Calculated properties

Within DFT (r2SCAN), Hf_i at the 30° Shockley partial in Si (Fd-3m) (Burgers vector 1/6⟨112⟩, line along ⟨110⟩, glide plane (111), core structure: glide set, with its core atoms paired along the line, one defect per 15.4 Å of line) (remark: this method missed its lab check) is found to have a binding energy to the dislocation in charge state +1 (positive = attractive) of 0.61 eV, a binding energy to the dislocation in charge state +2 (positive = attractive) of 0.75 eV and a binding energy to the dislocation in charge state 0 (positive = attractive) of 0.80 eV. B interstitial at the C core of the vacancy-type Frank partial in CSi (P6_3mc) (4H polytype, Burgers vector 1/4[0001], line along ⟨11-20⟩, fault plane (0001), lowest core structure found, one defect per 12.3 Å of line) was studied in DFT (r2SCAN) (remark: this method missed its lab check in Si; the clean core has a lower form, which was corrected for; the core shifts or is rebuilt, so it depends on the defects' spacing), where its segregation energy to the dislocation with E_F at VBM + 0.57 eV, sign chosen so that positive means attraction equals 4.67 eV and its segregation energy to the dislocation with E_F at VBM + 1.74 eV, sign chosen so that positive means attraction equals 6.21 eV. Within dielectric-dependent r²SCAN hybrid on r²SCAN geometries, Ge_As substitutional defect in the As core of a 60° full dislocation in AsGa (F-43m) (Burgers vector 1/2⟨110⟩, line along ⟨110⟩, glide plane (111), core structure: glide set, with a 5/7 ring and a single period, one defect per 16.0 Å of line) (remark: the same calculation in r2SCAN missed its lab check in Si; includes the potential of a charged line, which depends on the cell) is found to have an E_b to the dislocation (E_b > 0 attractive), E_F at midgap, q_core = +1, q_bulk = -1 of 0.68 eV. Within DFT (r2SCAN), V_In at the In core of the 30° Shockley partial dislocation in InP (F-43m) (Burgers vector 1/6⟨112⟩, line along ⟨110⟩, glide plane (111), core structure: glide set, with its core atoms paired along the line, one defect per 16.7 Å of line) (remark: this method missed its lab check in Si; the core shifts or is rebuilt, so it depends on the defects' spacing; includes the potential of a charged line, which depends on the cell; a neighbour fills the vacancy at the core or in the bulk) is found to have a binding energy to the dislocation in charge state +1 (positive = attractive) of 1.93 eV.